According to r²SCAN, Ca$_{2}$SrSn$_{2}$O$_{7}$ in I4/mmm has a formation energy from the elements of -2.5 eV/atom. According to HSE, SrCaPbSnO6 in No. 7 has a formation energy from the elements of -2.0 eV/atom. At the PET-OMAD-S (machine-learned potential) level, TaV$_{2}$N$_{3}$ in P31m shows a formation energy from the elements of -0.9 eV/atom. According to GGA-PBEsol, VNbP$_{2}$ in Pmc2$_{1}$ has a formation energy from the elements of -0.9 eV/atom. According to HSE, Y$_{4}$Hf$_{3}$ZrP$_{4}$ in C2/m has a formation energy from the elements of -1.1 eV/atom. According to MS2, Al$_{2}$CO (aluminium monoxycarbide) in I$\bar{4}$2d (remark: doubtful: it includes the strain energy of another functional's geometry) has a formation energy from the elements of -1.3 eV/atom. According to r²SCAN+D3(BJ)-ATM, Sn$_{3}$SiGe in R3m has a formation energy from the elements of 0.1 eV/atom. At the AM05 level, Ni$_{3}$Si (trinickel silicide) in I4/mmm shows a formation energy from the elements of -0.5 eV/atom. In experiments on Ni3Si (Pm-3m), the formation enthalpy is -149.1 kJ/mol (298 K). At the r²SCAN level, Mg$_{2}$HgI$_{4}$ in R$\bar{3}$m (remark: doubtful: it includes the strain energy of another functional's geometry) shows a formation energy from the elements of -1.1 eV/atom. According to GGA-PBEsol, TiWAlC in P$\bar{3}$m1 has a formation energy from the elements of -0.4 eV/atom. At the optB86b-vdW level, Ba$_{3}$PbSn$_{2}$O$_{9}$ in P$\bar{3}$m1 (remark: doubtful: it includes the strain energy of another functional's geometry) shows a formation energy from the elements of -2.3 eV/atom. At the DFT-LDA level, TaNbRh2In in Cmcm (remark: doubtful: it includes the strain energy of another functional's geometry) shows a formation energy from the elements of -0.4 eV/atom. According to HSE06+D3(BJ), BeSe (beryllium selenide) in P$\bar{3}$m1 (remark: doubtful: it includes the strain energy of another functional's geometry) has a formation energy from the elements of -0.8 eV/atom. At the r²SCAN level, GaAl$_{2}$P$_{3}$ in Immm shows a formation energy from the elements of -0.3 eV/atom. According to r²SCAN, YLuNb$_{2}$O$_{8}$ in C2 has a formation energy from the elements of -3.4 eV/atom. At the r²SCAN level, Sc3SeS2 in Cmcm shows a formation energy from the elements of -2.0 eV/atom. According to r²SCAN+SOC, YZr$_{2}$N$_{3}$ in I4/mmm has a formation energy from the elements of -1.9 eV/atom. At the LAK level, Al2GaInP2Sb2 in Pm shows a formation energy from the elements of -0.4 eV/atom. At the PET-OMAD-S (machine-learned potential) level, Sc$_{6}$OsRu$_{3}$Au$_{2}$ in I4mm shows a formation energy from the elements of -0.7 eV/atom. At the HSE level, Mo3Co3Al2 in R32 shows a formation energy from the elements of 0.3 eV/atom. At the r²SCAN level, KZnSO$_{4}$F in C2/c shows a formation energy from the elements of -2.0 eV/atom. At the r²SCAN level, Ti$_{3}$Pt$_{2}$Si in P4/mmm shows a formation energy from the elements of -0.8 eV/atom. At the r²SCAN+rVV10 level, BaPb3SbSe2Br in Immm (remark: doubtful: it includes the strain energy of another functional's geometry) shows a formation energy from the elements of -0.9 eV/atom. At the DFT-LDA level, BaMg$_{2}$AgZn in I4mm shows a formation energy from the elements of -0.2 eV/atom.